{"formula": "InScPCl", "sg": "P4mm", "xc": "rev-vdW-DF2", "ρ_calc [g/cm^3]": 3.549, "average nearest-neighbor distance ⟨dNN⟩ [angstrom]": 2.753, "a-axis lattice constant [angstrom]": 3.603, "length of lattice vector c [angstrom]": 8.152, "average distance from the Cl site to its 4 nearest neighbors [angstrom]": 2.952}